Simulation summary

r2SCAN+U+rVV10 gives Ni₂CrO₅ in I4₁/amd, tetragonal a density of 4.52 g/cm3 and an energy relative to competing phases of 82 meV/atom.
DFT-PBE gives Cd₂VCl₆ in R3̄, rhombohedral a ΔEf of -1.17 eV atom⁻¹.
r2SCAN+U predicts that Mn₂GeRuO₆ in R3, rhombohedral has a net spin moment of 0.80 μB/atom.
DFT (r2SCAN) gives neodymium orthoborate in R3̄c, rhombohedral (remark: 4f moments left out) a net spin moment of 0.00 μB/atom.